Calculated properties

Task: estimate the DFT-HSE06 result for CeReCl$_{7}$ (#131).
Answer: enthalpy of formation -1.39 eV per atom

Q: What does r2SCAN+U give for KMn3Fe2O8(OH)3 (Cmc21)?
A: The enthalpy of formation is -1.66 eV per atom.